CH2N* -> HCN* + H* on γ-TiAl(110) with Al termination by rev-vdW-DF2 -> C-H distance in the transition state (breaking bond) 1.53 Å, magnitude of the transition state's imaginary frequency (rigid slab) 900 cm-1, net Bader charge on the adsorbate in the transition state -2.32 e, zero-point correction to the forward barrier -0.14 eV
elementary step TiHNF* → TiHN* + F* at the N/Ti-terminated (100) surface of TiN by r2SCAN+rVV10//rev-vdW-DF2 (remark: this method puts whole depositions too far uphill) -> reaction energy (each species adsorbed separately) 1.24 eV
anatase TiO2, iron replacing titanium, charge -2, spin 2, about D2d symmetry, nucleus: Ti with 6 O at 1.83 to 2.00 Å, 3.75 Å from the atom with the most spin, mean of 4 alike by DD-PBE0 on HSE06 geometries (remark: not checked against measurements) -> quadrupole coupling eQVzz/h of ⁴⁷Ti -24.7 MHz
WSi2, step along [001] on the (110) surface, C11b structure, unreconstructed, one layer high, from the vicinal (210) surface with terraces 6.8 Å wide, mean over the Si atoms with 6 neighbours within 3.13 Å by DFT-PBEsol -> outward displacement from the bulk site (normal to the vicinal surface) 0.00 Å, mean change in its bond lengths from the bulk -0.2 %
the gas-phase ion-pair formation e⁻ + MoO2Cl2(OH2) → MoO2Cl(OH2)⁺ + Cl⁻ + e⁻ by ωB97M-V//ωB97X-D3(BJ) (remark: not checked against measurements) -> thermochemical threshold energy at 0 K 7.71 eV
amorphous Si3N4 with 4.3 NH2 and 4.3 NH per 100 Å² of surface, reaction N-H* + SiH(NMe2)3 → N-SiH(NMe2)2* + HNMe2 (SiH(NMe2)3 = tris(dimethylamino)silane), A = 1.16 nm², P = 10 Pa by transition-state theory on ωB97M-V//r2SCAN+rVV10 (remark: r2SCAN+rVV10 missed its lab check on sticking probabilities; its edge-sharing tetrahedra may be unusually reactive; one patch of a glass that a learned potential made; the adsorbed and transition states count from slightly different forms of the surface; the slab has a lower form) -> log10 of the net rate per site in s⁻¹, ignoring competing reactions (150 °C) -8.6, log10 of the net rate per site in s⁻¹, ignoring competing reactions (250 °C) -7.4, log10 of the net rate per site in s⁻¹, ignoring competing reactions (350 °C) -6.6, log10 of the net rate per site in s⁻¹, ignoring competing reactions (450 °C) -6.1
the reaction MoO2I2* + Si(CH3)3* → MoO2I* + SiI(CH3)3* on Mo(110) by harmonic transition-state theory on r2SCAN+rVV10//rev-vdW-DF2 (remark: the same calculation in rev-vdW-DF2 missed its lab check on barriers) -> log10 of the forward rate constant in s⁻¹ (200 °C, per site at unit coverages) -14.2, log10 of the forward rate constant in s⁻¹ (300 °C, per site at unit coverages) -9.2, log10 of the forward rate constant in s⁻¹ (400 °C, per site at unit coverages) -5.6
CH3C(C)CH adsorbed on the Ru(10-15) surface by r2SCAN+rVV10//rev-vdW-DF2 (remark: the same calculation in rev-vdW-DF2 missed its lab check) -> formation energy (against CH4(g) and H2(g)) 2.73 eV
the transition state of the gas-phase reaction SiCl3(CH2CH2CH3) + Si(OH)(OSiH3)3 → Si(OSiH3)3(OSiCl2(CH2CH2CH3)) + HCl, singlet path; second reactant: a molecular model of a lone silanol; surface modeled: silica by ωB97X-D3(BJ) -> magnitude of the imaginary frequency 190 cm-1, total Hirshfeld charge on the first reactant's atoms -0.12 e
reaction cyclo[CH(SiCl3)CHCHCHCH]* → cyclo[CH(SiCl2)CHCHCHCH]* + Cl* on Si-terminated C49-TiSi2(021) (axes a < c < b) by RPBE//rev-vdW-DF2 (remark: DFT didn't follow the whole path; the reactant is unbound in this method, so this means little) -> activation barrier from the adsorbed reactant 1.30 eV
gas-phase dissociation Cu(NMe2)⁺ → Cu + NMe2⁺ by ωB97M-V//ωB97X-D3(BJ) (remark: not checked against measurements; unsure, as CCSD(T) disagrees; a structure keeps a stray imaginary mode; a ground state's spin is unsure; the ion is taken intact, though it has a lower isomer) -> dissociation energy at 0 K 4.00 eV
Cl-substituted hydroxylated α-Al2O3(0001), initially 15.3 bridging OH per nm², with 15.3 per nm² of them replaced by Cl, reaction OH(surface) + 1/2 Cl2(g) → Cl(surface) + 1/2 O2(g) + 1/2 H2(g), 1.37 nm² surface cell by HSE06//r2SCAN+rVV10 (remark: not checked against measurements; a rebuilt layer, which a real surface needn't reach) -> mean reaction energy (from zero up to this coverage) 2.12 eV
amorphous Hf2Si2O5N2 network, reaction Hf-O + H2O → Hf-OH + H-O of one molecule with one Hf-O bond, at one 1.89 Å bond picked as typical, with the attacked Hf bonded to 3 O and 2 N, and the leaving O to 1 Si and 1 Hf at an angle of 157° to the bond, in the product by r2SCAN+rVV10 (remark: a learned potential made the glass; the attacked bond doesn't fully break) -> Bader charge of the attacked Hf 2.57 e, Bader charge of the leaving O -1.48 e, Bader charge of the molecule's O -1.27 e, Bader charge of the transferred H 0.69 e
amorphous In-Zn-O with In:Zn = 1:3, In atom (bonded to 5 O; 3.23 Å from the defect) at an O vacancy (charge +2; the missing O was bonded to 2 In and 2 Zn; nearest metals In at 2.2 Å, Zn at 2.5 Å, Zn at 2.5 Å, In at 2.7 Å and In at 3.2 Å) by LAK on r2SCAN geometries (remark: such values missed their lab check, which had only other elements; a learned potential made the glass) -> quadrupole coupling C_Q of ¹¹⁵In 105 MHz
CH* adlayer on HfSi(210) (Si termination, b < c < a), surface cell area 1.07 nm² by RPBE//rev-vdW-DF2 (remark: not checked against measurements) -> mean formation energy per adsorbate (0.9 per nm², against CH4(g) and H2(g)) 1.46 eV, mean formation energy per adsorbate (3.7 per nm², against CH4(g) and H2(g)) 1.51 eV, mean formation energy per adsorbate (5.6 per nm², against CH4(g) and H2(g)) 1.64 eV, mean formation energy per adsorbate (7.5 per nm², against CH4(g) and H2(g)) 1.71 eV, mean formation energy per adsorbate (8.4 per nm², against CH4(g) and H2(g)) 1.81 eV, mean formation energy per adsorbate (9.4 per nm², against CH4(g) and H2(g)) 1.91 eV
amorphous phase of In-Ga-Zn-O with 2:1:2 cation stoichiometry, H atom (neighbours Zn at 1.79 Å (which has 3 O), In at 1.96 Å (4 O), In at 2.42 Å (5 O); nearest O at 2.84 and 2.85 Å) at an O vacancy holding two H (charge +1; as two H on metals; the missing O was bonded to 3 In and 1 Zn; nearest metals In at 2.0 Å, Zn at 2.1 Å, In at 2.3 Å, In at 2.5 Å and Zn at 3.6 Å) by HSE06 on r2SCAN geometries (remark: a learned potential made the glass; the structure isn't a minimum in HSE06; this form is never the stable one in HSE06) -> net s spin on the atom (in its PAW sphere) 0.022 electrons
coherent epitaxial Pt film on Ir(111) by rev-vdW-DF2 (remark: the same calculation in r2SCAN+rVV10 missed its lab check on wetting; the program warned about an electronic state) -> binding energy per atom of the first monolayer against free atoms (positive if bound) 6.26 eV
otherwise H-terminated AlN(0001)-(2×2) with N adatoms, reaction Cl* + H* → HCl(g) (recombinative desorption) at an adatom and the nearest rest atom (N-H and Al-Cl), 1.00 nm² surface cell by r2SCAN+rVV10 (remark: not checked against measurements) -> reaction energy (to the separated products) 4.96 eV
free-standing Hf0.5Zr0.5O2 slab (parent phase: antipolar orthorhombic Pbca, orientation: (100), cation layers: 6), orientation given in the axes of a 10.0 × 5.2 × 5.1 Å cell, Hf planes alternating with Zr planes, 1 H2O per surface, in-plane cell area 27 Å² by r2SCAN on r2SCAN+rVV10 geometries (remark: not checked against measurements; sensitive to the arrangement of H) -> magnitude of the difference between its faces' vacuum levels 0.00 eV
wz-AlN with a cation-site Lu concentration of 33.3%, (0001)-oriented film at +3% biaxial strain, single Al32Lu16N48 special quasirandom structure by r2SCAN+rVV10 (remark: this method missed its lab check) -> electromechanical coupling kt² 26.9 %
H at an interstitial site in amorphous In-Zn oxide (In:Zn = 1:2 at. ratio), N = 156 atoms, sample 2 by r2SCAN + transition-state theory (remark: a learned potential made the glass; the activation energy is too high, to judge by measurements; corrected for the glass's own relaxation) -> activation energy of the defect's diffusivity (charge +1, 100 to 400 °C) 1.37 eV, log10 of the diffusivity's Arrhenius prefactor in cm²/s (charge +1, 100 to 400 °C) -1.3
dissociative electron attachment to gas-phase SnH(CF3) yielding H⁻ and Sn(CF3) by PBE0-D3(BJ)//ωB97X-D3(BJ) (remark: not checked against measurements) -> thermochemical threshold energy at 0 K 1.91 eV
GaAs in F-43m, As vacancy at the Ga core of the 90° Shockley partial, Burgers vector 1/6⟨112⟩, line along ⟨110⟩, glide plane (111), core structure: glide set, with the double-period reconstruction, one defect per 16.0 Å of line by DFT (r2SCAN) (remark: this method missed its lab check in Si; includes the potential of a charged line, which depends on the cell) -> binding energy to the dislocation (positive if they attract, charge +1) 1.62 eV, binding energy to the dislocation (positive if they attract, charge -1) 1.26 eV
gas-phase reaction Hf(NMe2)3(OEt) → Hf(NMe2)3 + OEt by ωB97M-V//PBE0-D3(BJ) (remark: not checked against measurements) -> bond dissociation enthalpy at 298 K 505.3 kJ/mol, Gibbs energy of reaction at 298 K and 1 bar 455 kJ/mol, Gibbs energy of reaction at 500 K and 1 bar 417 kJ/mol, Gibbs energy of reaction at 700 K and 1 bar 379 kJ/mol